First-principles data

formula, case, theory, remark, "strongest-binding-site segregation energy, relative to the most stable site in bulk Ru (negative if bound) [eV]"
(21-31) twin boundary in hcp ruthenium containing fluorine impurities, number of solute atoms per unit GB area = 1.07 nm⁻², DFT (PBEsol), the same calculation in r2SCAN missed its lab check, -2.24